formula	system	theory	remark	result
amorphous In-Ga-O with In:Ga = 1:5	O atom (bonded to 3 Ga; 2.74 Å from the defect) at an O vacancy (charge +2; the missing O was bonded to 3 Ga; nearest metals Ga at 2.2 Å, Ga at 2.6 Å, Ga at 2.9 Å, Ga at 3.1 Å and Ga at 3.1 Å)	r²SCAN	such values missed their lab check; a learned potential made the glass	oxygen-17 quadrupolar coupling C_Q 7.01 MHz; EFG asymmetry parameter η 0.24
amorphous In-Zn-O with In:Zn = 2:1	O atom (bonded to 3 In at 2.05 to 2.14 Å), pristine structure from quench run 5	HSE06 on r2SCAN geometries	such values missed their lab check; a learned potential made the glass	oxygen-17 quadrupolar coupling C_Q 6.28 MHz
amorphous InGaZnO4 of low density (4.75 g/cm³)	O atom (bonded to 2 Ga and 1 Zn; to 2 Ga and 2 Zn without the defect; 3.39 Å from the defect) at two interstitial H from a split H2 (charge 0; as one H on metal and a hydroxyl; the metals nearest to either H are Zn at 1.6 Å, Ga at 2.5 Å, Zn at 2.5 Å, Ga at 3.2 Å and In at 3.7 Å)	HSE06 on r2SCAN geometries	such values missed their lab check; a learned potential made the glass	oxygen-17 quadrupolar coupling C_Q 4.43 MHz
amorphous In-Ga-O with In:Ga = 2:1	O atom (bonded to 2 In and 1 Ga; 3.58 Å from the defect) at an O vacancy (charge +2; the missing O was bonded to 2 In and 1 Ga; nearest metals Ga at 2.1 Å, In at 2.3 Å, In at 2.4 Å, In at 3.4 Å and In at 3.6 Å)	r²SCAN	such values missed their lab check; a learned potential made the glass	oxygen-17 quadrupolar coupling C_Q 4.98 MHz; EFG asymmetry parameter η 0.35
amorphous Ga-Zn-O with Ga:Zn = 2:1	O atom (bonded to 3 Ga; 2.87 Å from the defect) at an O vacancy holding one H (charge +1; as H on metal; the missing O was bonded to 3 Ga; nearest metals Ga at 1.8 Å, Ga at 1.9 Å, Ga at 2.8 Å, Ga at 3.5 Å and Ga at 3.7 Å)	r²SCAN	such values missed their lab check; a learned potential made the glass; includes a lasting rearrangement of the glass	oxygen-17 quadrupolar coupling C_Q 6.72 MHz; EFG asymmetry parameter η 0.11
non-crystalline In–Ga–Zn oxide with [In]:[Ga]:[Zn] = 4:1:1	O atom (bonded to 4 In; 3.58 Å from the defect) at an O vacancy with one H 3.6 Å away (charge -1; as H on metal; the missing O was bonded to 2 In, 1 Ga and 1 Zn; the metals nearest to the vacant site are Zn at 1.8 Å, In at 1.8 Å, Zn at 2.5 Å, In at 2.7 Å and In at 3.5 Å)	LAK on r2SCAN geometries	such values missed their lab check; a learned potential made the glass; it may ionize in a larger cell; metals trap two of the electrons, and in HSE06 such forms are almost never as stable as charge +1	oxygen-17 quadrupolar coupling C_Q 2.13 MHz
amorphous Ga-Zn-O with Ga:Zn = 5:1	O atom (bonded to 2 Ga and 1 Zn; 3.79 Å from the defect) at interstitial H (charge -1; as a hydroxyl; nearest metals Ga at 2.3 Å, Ga at 2.4 Å, Ga at 2.6 Å, Zn at 2.7 Å and Ga at 3.1 Å)	LAK on r2SCAN geometries	such values missed their lab check; a learned potential made the glass; metals trap two of the electrons	oxygen-17 quadrupolar coupling C_Q 3.26 MHz
non-crystalline In–Ga–Zn oxide with [In]:[Ga]:[Zn] = 3:2:1	O atom (neighbours Zn at 1.86 Å (which has 4 O), In at 2.07 Å (5 O), In at 2.09 Å (5 O); 1.98 Å from the defect) at an O vacancy (charge +2; the missing O was bonded to 2 In, 1 Ga and 1 Zn; nearest metals In at 2.5 Å, Zn at 2.5 Å, In at 2.6 Å, Ga at 3.1 Å and Ga at 3.1 Å)	LAK on r2SCAN geometries	such values missed their lab check; a learned potential made the glass	oxygen-17 quadrupolar coupling C_Q 4.41 MHz; EFG asymmetry parameter η 0.34
non-crystalline In–Ga–Zn oxide with [In]:[Ga]:[Zn] = 3:1:1	O atom (bonded to 1 In, 1 Ga and 1 Zn; 2.79 Å from the defect) at an O vacancy (charge 0; the missing O was bonded to 2 In and 2 Zn; nearest metals In at 1.6 Å, In at 1.8 Å, Zn at 2.3 Å, Zn at 2.5 Å and Zn at 3.2 Å)	HSE06 on r2SCAN geometries	such values missed their lab check; a learned potential made the glass; includes a lasting rearrangement of the glass	oxygen-17 quadrupolar coupling C_Q 5.66 MHz
amorphous In-Ga oxide (In:Ga = 1:2)	O atom (bonded to 3 Ga; 3.23 Å from the defect) at interstitial H (charge +1; as a hydroxyl; nearest metals Ga at 2.6 Å, Ga at 2.6 Å, Ga at 2.7 Å, Ga at 3.1 Å and In at 3.3 Å)	LAK on r2SCAN geometries	such values missed their lab check; a learned potential made the glass; includes a lasting rearrangement of the glass	oxygen-17 quadrupolar coupling C_Q 4.98 MHz
amorphous In-Ga-Zn oxide (In:Ga:Zn = 2:1:3)	O atom (bonded to 2 In and 2 Zn; 2.52 Å from the defect) at interstitial H (charge -1; as a hydroxyl; nearest metals Zn at 2.1 Å, Zn at 2.3 Å, Zn at 2.4 Å, In at 2.5 Å and In at 2.7 Å)	LAK on r2SCAN geometries	such values missed their lab check; a learned potential made the glass; the structure isn't a minimum in HSE06; metals trap two of the electrons, and in HSE06 such forms are almost never as stable as charge +1; includes a lasting rearrangement of the glass	oxygen-17 quadrupolar coupling C_Q 3.05 MHz
non-crystalline In–Ga–Zn oxide with [In]:[Ga]:[Zn] = 1:3:6	O atom (bonded to 4 Zn at 1.93 to 2.04 Å) (the lower in coupling of 2 such), pristine structure from quench run 6	r²SCAN	such values missed their lab check; a learned potential made the glass	oxygen-17 quadrupolar coupling C_Q 0.88 MHz; EFG asymmetry parameter η 0.42
amorphous In-Ga oxide (In:Ga = 3:1)	O atom (bonded to 3 In; 2.62 Å from the defect) at an O vacancy holding one H (charge +1; as H on metal; the missing O was bonded to 4 In; nearest metals In at 2.2 Å, In at 2.3 Å, In at 2.3 Å, In at 2.4 Å and In at 3.6 Å)	HSE06 on r2SCAN geometries	such values missed their lab check; a learned potential made the glass	oxygen-17 quadrupolar coupling C_Q 5.47 MHz
non-crystalline In–Ga–Zn oxide with [In]:[Ga]:[Zn] = 1:1:2	O atom (bonded to 1 Ga and 2 Zn; 3.42 Å from the defect) at an O vacancy holding two H (charge +2; as one H on metal and a hydroxyl; the missing O was bonded to 1 In, 1 Ga and 2 Zn; nearest metals Zn at 2.0 Å, Zn at 2.0 Å, In at 2.2 Å, Ga at 2.4 Å and Zn at 3.4 Å)	LAK on r2SCAN geometries	such values missed their lab check; a learned potential made the glass	oxygen-17 quadrupolar coupling C_Q 4.09 MHz
non-crystalline In–Ga–Zn oxide with [In]:[Ga]:[Zn] = 1:4:1	O atom (bonded to 1 In and 2 Ga at 1.88 to 2.17 Å), pristine structure from quench run 7	HSE06 on r2SCAN geometries	such values missed their lab check; a learned potential made the glass	oxygen-17 quadrupolar coupling C_Q 5.60 MHz
non-crystalline In–Ga–Zn oxide with [In]:[Ga]:[Zn] = 2:3:1	O atom (bonded to 1 In and 2 Ga; 3.91 Å from the defect) at interstitial H (charge +1; as a hydroxyl; nearest metals Zn at 2.3 Å, Ga at 2.6 Å, In at 2.6 Å, In at 2.7 Å and Ga at 2.9 Å)	HSE06 on r2SCAN geometries	such values missed their lab check; a learned potential made the glass	oxygen-17 quadrupolar coupling C_Q 6.21 MHz
non-crystalline In–Ga–Zn oxide with [In]:[Ga]:[Zn] = 5:1:6	O atom (bonded to 2 In and 2 Zn; 3.95 Å from the defect) at interstitial H (charge -1; as H on metal; nearest metals In at 1.8 Å, In at 1.9 Å, In at 2.8 Å, Ga at 3.1 Å and In at 3.5 Å)	HSE06 on r2SCAN geometries	such values missed their lab check; a learned potential made the glass; usually not the lowest form at this charge; includes a lasting rearrangement of the glass; the sign means little, as η is near 1	oxygen-17 quadrupolar coupling C_Q 2.69 MHz
non-crystalline In–Ga–Zn oxide with [In]:[Ga]:[Zn] = 2:1:2	O atom (neighbours Ga at 1.81 Å (which has 4 O), Ga at 1.83 Å (4 O), Zn at 1.93 Å (4 O); 2.66 Å from the defect) at interstitial H (charge -1; as H on metal; nearest metals In at 1.8 Å, In at 2.2 Å, Ga at 2.7 Å, Zn at 2.8 Å and Ga at 2.9 Å)	HSE06 on r2SCAN geometries	such values missed their lab check; a learned potential made the glass; usually not the lowest form at this charge	oxygen-17 quadrupolar coupling C_Q 5.29 MHz; EFG asymmetry parameter η 0.09
non-crystalline In–Ga–Zn oxide with [In]:[Ga]:[Zn] = 10:1:1	O atom (bonded to 3 In; 3.99 Å from the defect) at interstitial H (charge +1; as a hydroxyl; nearest metals In at 2.5 Å, In at 2.6 Å, In at 2.6 Å, In at 2.8 Å and In at 3.1 Å)	LAK on r2SCAN geometries	such values missed their lab check; a learned potential made the glass; includes a lasting rearrangement of the glass	oxygen-17 quadrupolar coupling C_Q 2.93 MHz
amorphous In-Zn-O with In:Zn = 1:1	O atom (bonded to 4 In at 2.09 to 2.32 Å), pristine structure from quench run 5	r²SCAN	such values missed their lab check; a learned potential made the glass	oxygen-17 quadrupolar coupling C_Q 2.63 MHz; EFG asymmetry parameter η 0.79
amorphous Ga-Zn-O with Ga:Zn = 1:1	O atom (bonded to 2 Ga and 1 Zn; 2.83 Å from the defect) at an O vacancy holding one H (charge +1; as H on metal; the missing O was bonded to 2 Ga and 1 Zn; nearest metals Ga at 1.8 Å, Zn at 2.0 Å, Ga at 2.8 Å, Ga at 3.5 Å and Ga at 3.6 Å)	HSE06 on r2SCAN geometries	such values missed their lab check; a learned potential made the glass	oxygen-17 quadrupolar coupling C_Q 5.27 MHz
amorphous In-Zn-O with In:Zn = 1:2	O atom (bonded to 2 In and 2 Zn; 3.61 Å from the defect) at interstitial H (charge -1; as a hydroxyl; nearest metals Zn at 2.2 Å, In at 2.5 Å, Zn at 2.5 Å, Zn at 2.6 Å and Zn at 2.7 Å)	LAK on r2SCAN geometries	such values missed their lab check; a learned potential made the glass; it may ionize in a larger cell; metals trap two of the electrons, and in HSE06 such forms are almost never as stable as charge +1; includes a lasting rearrangement of the glass; the sign means little, as η is near 1	oxygen-17 quadrupolar coupling C_Q -1.63 MHz
non-crystalline In–Ga–Zn oxide with [In]:[Ga]:[Zn] = 3:1:2	O atom (bonded to 1 In and 2 Ga; 2.75 Å from the defect) at an O vacancy holding two H (charge 0; as two H on metals; the missing O was bonded to 4 In; nearest metals In at 2.1 Å, In at 2.2 Å, In at 2.5 Å, In at 2.5 Å and Ga at 3.6 Å)	HSE06 on r2SCAN geometries	such values missed their lab check; a learned potential made the glass	oxygen-17 quadrupolar coupling C_Q 5.96 MHz
amorphous In-Zn oxide (In:Zn = 1:5)	O atom (bonded to 4 Zn at 1.88 to 2.01 Å), defect-free, quenched sample 4	HSE06 on r2SCAN geometries	such values missed their lab check; a learned potential made the glass	oxygen-17 quadrupolar coupling C_Q 1.22 MHz
amorphous In-Zn-O with In:Zn = 5:1	O atom (bonded to 3 In and 1 Zn; 3.82 Å from the defect) at interstitial H (charge -1; as H on metal; nearest metals In at 1.9 Å, In at 1.9 Å, In at 3.2 Å, In at 3.2 Å and In at 3.5 Å)	HSE06 on r2SCAN geometries	such values missed their lab check; a learned potential made the glass; usually not the lowest form at this charge; includes a lasting rearrangement of the glass	oxygen-17 quadrupolar coupling C_Q -2.29 MHz
amorphous In-Ga-O with In:Ga = 1:1	O atom (bonded to 2 In and 1 Ga at 1.88 to 2.13 Å), pristine structure from quench run 7	HSE06 on r2SCAN geometries	such values missed their lab check; a learned potential made the glass	oxygen-17 quadrupolar coupling C_Q 6.74 MHz